{"compound": "interstitial Zn near the interface of amorphous SiO2 on amorphous InGaZnO4 (model 2)", "system": "0.7 Å into the amorphous SiO2 from interface 1, bonded to 4 O at charge +2, bonded to 4 O at charge 0", "method": "HSE", "remark": "one site in one model; one charge is only metastable; includes a wider rearrangement of the stack; not converged with the cell's size; this method missed its lab check; includes rebonding", "charge transition level above the a-InGaZnO4 VBM for +1 → +2, at the fixed geometry of the initial charge state [eV]": 1.14, "structural relaxation energy after vertical charging, q = +1 to q = +2 [eV]": 1.61, "mass-weighted distortion ΔQ (+2/+1) [amu^½ Å]": 27.4}